Calculated properties

Sr-Zn-Al compound SrZn2Al6 (space group P4/mmm) by r2SCAN -> nearest-neighbour Zn–Zn distance 2.61 Å, shortest Zn–Al bond length 2.63 Å, nearest-neighbour Al–Al distance 2.85 Å, shortest Sr–Zn bond length 3.18 Å
RbCeTiSe4 (rubidium cerium titanium selenide) (space group P21/m) by r²SCAN+rVV10 -> energy above the convex hull 27 meV/atom, cohesive energy of the solid 4.67 eV/atom, mass per unit volume 4.57 g/cm3
Nd5Co21B4 (neodymium cobalt boride) (space group P6/mmm) by r2SCAN -> PDOS(E_F) of neodymium 5d orbitals per eV per atom of Nd 0.32, PDOS(E_F) of cobalt 3d orbitals per eV per atom of Co 0.86, PDOS(E_F) of boron 2p orbitals per eV per atom of B 0.20
Sr-In-Bi compound Sr4InBi (space group Pmmn) by r2SCAN -> number of 6p electrons per bismuth atom in filled states 4.9, normalized first moment of the occupied Bi 6p projected density of states about E_F -2.50 eV
Ca-Mg-Ga compound Ca3Mg2Ga (space group Cmmm) by r2SCAN -> imaginary part of the dielectric constant due to interband transitions at 3 eV 6.3, imaginary part of the dielectric constant due to interband transitions at 5 eV 2.8
SrNiZr2N4 (space group Cmcm) by r2SCAN -> Sr-site V_zz -4.74 ×10²¹ V/m², EFG asymmetry parameter η at the Sr site 0.25, unsigned quadrupole coupling constant (QCC) of Sr 34.9 MHz, highest ν_NQR(Sr) 5.79 MHz, Ni-site V_zz -4.34 ×10²¹ V/m², EFG asymmetry parameter η at the Ni site 0.10
Ti5Te4 (titanium telluride) (space group I4/m) by r2SCAN -> d ln M/d ln V 2.28, K 38.6 GPa
TaNi4P2 (tantalum nickel phosphide) (space group P42/mnm) by r2SCAN -> shear modulus of elasticity 90.0 GPa, Young's modulus E 240 GPa, Poisson ratio (ν) 0.33, mass per unit volume 9.85 g/cm3, K 236 GPa, Ranganathan–Ostoja-Starzewski anisotropy index 0.14
Ir-Cu compound IrCu8 (space group I4/mmm) by r2SCAN -> PDOS(E_F) of iridium 5d orbitals per eV per atom of Ir 1.04, PDOS(E_F) of copper 3d orbitals per eV per atom of Cu 0.15
Ru-Rh-Pt compound RuRhPt2 (space group Cm) by r2SCAN -> formation enthalpy -0.01 eV/atom
CaLaSeS (space group R3m) by r²SCAN+rVV10 -> λ at the reflectance dip 680 nm, minimum reflectance of the dip 7 %
Hf-Zr-Zn compound HfZr9Zn2 (space group P4/mmm) by r2SCAN -> mean net atomic charge of Hf from Bader analysis -0.33 e, mean net atomic charge of Zr from Bader analysis 0.34 e, mean net atomic charge of Zn from Bader analysis -1.35 e